Computed values

* amorphous Ga2O3, Ga atom (neighbours O at 1.82, 1.85 and 1.87 Å; H at 1.54 Å; nearest metal Ga at 3.08 Å; 1.54 Å from the defect) at an O vacancy holding one H (charge +1; as H on metal; the missing O was bonded to 3 Ga; nearest metals Ga at 1.8 Å, Ga at 2.1 Å, Ga at 2.4 Å, Ga at 3.2 Å and Ga at 3.5 Å): LAK ΔSCF on r2SCAN geometries (remark: not checked against measurements; a learned potential made the glass; without the cell's charged background, about 0.2 eV higher per unit of positive charge) Ga 2p BE shift vs. mean Ga BE of the defect-free film -0.01 eV